First-principles data

Formula & Symmetry & Case & Method & Average outward movement of the atoms coordinating the defect site [Å] & Largest atomic shift in the host crystal [Å] \\
\hline
MgGa$_{2}$GeN$_{4}$ & I$\bar{4}$ & V$_{Mg}^{×}$ defect, 40-atom supercell & DFT (PBEsol) & 0.091 & 0.093 \\